{"compound": "an O vacancy near the interface of Al2O3 on GaN(0001)", "system": "2.7 Å into the amorphous Al2O3 from interface 1, the Ga face, (0001), of GaN against Al2O3", "method": "TASK", "remark": "one site in one model; one charge is only metastable; includes a wider rearrangement of the stack; the carrier is trapped on other atoms nearby; a lower structure may be missing; the same calculation in HSE06 missed its lab check", "thermodynamic charge transition level ε(+2/+1) referenced to the GaN valence band maximum [eV]": 3.45}
{"compound": "gas-phase dissociation Zr(GeH3)(NMe2)3⁻ → Zr(NMe2)3⁻ + GeH3", "method": "ωB97M-V//ωB97X-D3(BJ)", "remark": "not checked against measurements", "dissociation energy D_0 [eV]": 3.05}
{"compound": "(-111) HfF4 surface", "system": "top Hf atom (originally bonded to 6 F) carrying 2 H (the surface has 2 F fewer), A = 1.78 nm² per surface cell", "method": "r2SCAN+rVV10", "Hf Bader charge [e]": 2.76, "total Bader charge of the ligands [e]": -1.09, "outward displacement of the Hf atom [Å]": -0.33, "shortest Hf–surface bond length [Å]": 2.09, "remaining surface coordination of the Hf atom, ligands excluded": 3}
{"compound": "2H-AlN", "system": "Zn_Al-H_i complex, charge -1, spin 1/2, about Cs symmetry, nucleus: H with 3 Al at 1.96 to 2.05 Å and 3 N at 2.07 to 2.14 Å, part of the defect and with the most spin", "method": "r2SCAN on HSE06 geometries", "remark": "this charge is never the stable one", "A_iso(¹H) [MHz]": 1136, "¹H dipolar hyperfine coupling T (A∥ = a_iso + 2T) [MHz]": 1.37, "spin density integrated over the atom's Voronoi cell [electrons]": 0.524}
{"compound": "In-doped, O-deficient anatase TiO2 (2 In_Ti + 1 V_O in 8 f.u.)", "system": "most stable of the configurations tested, unstressed, P1 space group, axes in the ideal anatase setting with a ≤ b", "method": "r2SCAN+rVV10", "remark": "this method missed its lab check; the anatase cell is probably only metastable; the anatase cell may be better seen as another phase, as it has trigonal-prismatic sites; the anatase cell is partly reconstructed", "soft-mode wavenumber along a [cm^-1]": 94}
{"compound": "O vacancy near the SiO2/strained-Si0.75Ge0.25(110) interface, strain set by Si", "system": "layer: amorphous SiO2, distance from interface 2: 2.6 Å, bonded atoms: 2 Si", "method": "HSE06", "remark": "one site in one model; the carrier is trapped on other atoms nearby; its rebonding leaves an atom further out short of a bond; this method missed its lab check", "effective correlation energy U_eff at charge state +1 [eV]": -1.31}
{"compound": "CuAu-I ordered In0.5Ga0.5As", "system": "Ta_Ga, In and Ga in alternate (001) planes (the real alloy is mostly random), charge +2, atom: In with 4 As at 2.61 to 2.70 Å, 4.2 Å from the defect", "method": "r²SCAN", "ground-state q_Bader(In) [e]": 0.71, "Bader charge difference Δq of In (defective minus pristine crystal) [e]": 0.00}
{"compound": "niobium-doped α-Ga2O3 (R-3c), 3.12% Ga-site substitution, 1.3×10²¹ cm⁻³", "system": "periodic charge-neutral doping, pristine r2SCAN lattice constants, SOC not included", "method": "r²SCAN", "remark": "not checked against measurements; dopant states pin the Fermi level, so the carrier count is an estimate", "centroid of the lowest majority-spin Nb d-derived conduction-band level above the VBM [eV]": 4.00, "E_min(Nb d, majority spin, CB) − E_VBM [eV]": 3.99, "top of the lowest majority-spin Nb d level in the conduction band above the valence band edge [eV]": 4.01, "filling fraction of the lowest majority-spin Nb d level resonant with the conduction band [%]": 96, "share on Nb of the lowest majority-spin Nb d level in the conduction band [%]": 79}
{"compound": "non-crystalline TeO2", "system": "reaction Te-O + HF → Te-F + H-O of one molecule with one Te-O bond, one 1.91 Å bond taken as typical, in a 131° Te–O–Te linkage with 3 O on the attacked Te and 2 Te on the leaving-group O, once the product has formed", "method": "r2SCAN+rVV10", "remark": "a learned potential made the glass; the molecule splits at another bond first; the attacked bond doesn't fully break", "net Bader charge of the tellurium atom under attack [e]": 2.40, "AIM charge on the departing oxygen atom [e]": -1.25, "net Bader charge on the reacting molecule's F [e]": -0.78, "Bader charge on the transferred H atom [e]": 0.64}
{"compound": "gas-phase oxidative addition of H2O to Mo(C6H6)(CO)2 to form MoH(C6H6)(OH)(CO)2", "method": "PW6B95-D3(BJ)//ωB97X-D3(BJ)", "remark": "the same calculation in ωB97M-V missed its lab check on activation energies", "singlet TS enthalpy relative to isolated reactants (T = 298 K) [kJ mol⁻¹]": 38.2}
{"compound": "reaction Ru(acac)2(CO)2* + H* → Ru(acac)(CO)2* + Hacac* on Al-terminated RuAl(100) precovered with 11.2 H per nm²", "system": "1.61 nm² cell, Hacac: acetylacetone (enol), acac: acetylacetonate", "method": "optB88-vdW//rev-vdW-DF2", "remark": "the same calculation in rev-vdW-DF2 missed its lab check on clean surfaces' barriers; the barrier may be too low, as DFT didn't follow the whole path; DFT didn't follow the whole path", "activation barrier from reactants adsorbed at infinite separation [eV]": 2.36}
{"compound": "4H-SiC(000-1), with one H on each top C atom", "system": "etch step (*Si)3CH + HF(g) → (*Si)3CF + H2(g) (HF replacing H), 0.98 nm² cell", "method": "r2SCAN+rVV10", "remark": "on the hexagonally stacked one of this polytype's two terraces", "C-F distance at the transition state (a bond that the reaction forms) [Å]": 2.30, "H-H distance at the transition state (a bond that the reaction forms) [Å]": 0.89, "scissile F–H bond length in the transition structure [Å]": 1.27, "scissile C–H bond length in the transition structure [Å]": 2.23, "lower bound on the imaginary frequency of the transition state [cm^-1]": 1168}